DFT results

otherwise clean GaAs(110) surface, reaction CH3* → CH2* + H* (decomposition of an adsorbed fragment; the group's H moves to a surface Ga atom that is two bonds from its site, and its C atom bonds to a surface As atom that is bonded to its site) at two bonded surface atoms (Ga-CH3 and As-H), slab model with a 1.35 nm² lateral cell by HSE06-D3(BJ)//r2SCAN+rVV10 (remark: not checked against measurements) => energy of the products relative to the reactants 1.31 eV
the reaction Al(CH2CHCH2)I2* → AlI2* + CH2CHCH2* on Al-terminated Ni2Al3(10-11) by rev-vdW-DF2 (remark: this method puts whole depositions too far uphill) => reaction energy at infinite separation of the adsorbed species -0.06 eV